Calculated properties

* CaPt4Al6 [P-6m2], neutral Al-on-Pt antisite (10-fold site), 66-atom cell, from the pure elements: r2SCAN meta-GGA E_form 1.9 eV
* ScTiIrNi [F4̄3m, cubic], neutral scandium-on-iridium antisite (Sc_Ir), 32-atom cell, from the pure elements: DFT (PBEsol) E_form 3.0 eV
* In4Ga3AlP8 [Pm], neutral Ga vacancy (site 2 of 3), 32-atom cell, from the pure elements: r2SCAN meta-GGA E_form 4.5 eV
* Au₃Ag₇Al [P3, trigonal], neutral gold vacancy defect (Vac_Au), 33-atom cell, from the pure elements: TM (remark: doubtful: it includes the strain energy of another functional's geometry) E_form 1.4 eV
* VNi₂Al [P4/mmm, tetragonal], neutral vanadium-on-nickel antisite, 32-atom cell, from the pure elements: PET-OMat-S (machine-learned potential) E_form 1.0 eV
* Nb₃Ru₄Cu [I4/mmm, tetragonal], neutral copper-on-niobium antisite (Cu_Nb) (14-fold site), 32-atom cell, from the pure elements: r2SCAN+D3(BJ) E_form 1.3 eV
* Hf₃AuN [Pm3̄m, cubic], neutral gold vacancy defect (Vac_Au), 40-atom cell, from the pure elements: r2SCAN meta-GGA E_form 4.6 eV
* Cs2PdH2 [I4/mmm], neutral Pd vacancy, 25-atom cell, from the pure elements: optPBE-vdW (remark: doubtful: it includes the strain energy of another functional's geometry) E_form 0.8 eV
* Zn₃Al [I4/mmm, tetragonal], neutral zinc vacancy defect (Vac_Zn) (site 1 of 2), 32-atom cell, Zn-rich: SevenNet-l3i5 (machine-learned potential) E_form 0.2 eV
* Ba₂Au₃Sn₄Ge [P4̄m2, tetragonal], neutral tin vacancy defect (Vac_Sn) (site 1 of 3), 30-atom cell, from the pure elements: DFT (PBEsol) E_form 1.3 eV
* Sn2HgS3 [I4/mmm], neutral Hg vacancy, 30-atom cell, from the pure elements: HSE06 hybrid DFT (remark: doubtful: it includes the strain energy of another functional's geometry) E_form -0.5 eV
* ZnNbF6 [P312], neutral Ar interstitial, 24-atom cell, from the pure elements: DFT (PBEsol) E_form 2.7 eV
* In₄Al₃As₄Sb₃ [Imm2, orthorhombic], neutral indium vacancy defect (Vac_In) (site 3 of 4), 28-atom cell, from the pure elements: DFT-LDA (remark: doubtful: it includes the strain energy of another functional's geometry) E_form 3.6 eV
* TiWB₂ [Amm2, orthorhombic], neutral titanium-on-tungsten antisite (Ti_W), 28-atom cell, from the pure elements: DFT (PBEsol) E_form -0.6 eV
* MnAu4Al2 [I4/mmm], neutral Mn vacancy, 28-atom cell, from the pure elements: DFT (PBEsol) E_form 0.8 eV
* Pt₅AlSi [P4/mmm, tetragonal], neutral platinum vacancy defect (Vac_Pt) (12-fold site), 28-atom cell, from the pure elements: TM (remark: doubtful: it includes the strain energy of another functional's geometry) E_form 1.7 eV